Simulation summary

At the r2SCAN meta-GGA level, KCu4Sb2 (R-3m) shows a DOS at EF with SOC of 0.24 per eV per atom. At the r2SCAN meta-GGA level, Pt2Zn (P2/m) shows a DOS at EF with SOC of 0.47 per eV per atom and an atomisation energy per atom including spin-orbit effects of 4.35 eV atom⁻¹. At the r2SCAN meta-GGA level, Ti3TaNi2 (P4/mmm) shows a DOS at EF with SOC of 1.00 per eV per atom and an atomisation energy per atom including spin-orbit effects of 5.32 eV atom⁻¹. At the r2SCAN meta-GGA level, Ca3IrGa3Ge2 (P-62m) shows a DOS at EF with SOC of 0.62 per eV per atom. At the r2SCAN meta-GGA level, BaTa2F11 (Ibam) shows a DOS at EF with SOC of 0.07 per eV per atom. According to r2SCAN meta-GGA, Ag4Au3Sn2 (C2/m) has a DOS at EF with SOC of 0.29 per eV per atom. At the r2SCAN meta-GGA level, La2Pt4GeP3 (P-4m2) shows a DOS at EF with SOC of 0.35 per eV per atom. At the r2SCAN meta-GGA level, BaPd4SnAs2 (P4/mmm) shows a DOS at EF with SOC of 0.48 per eV per atom.